Calculated properties

[PET-MAD-S 1.6 (machine-learned potential)] Cu2MoTi5 (I4/mmm): energy of formation = -0.1 eV per atom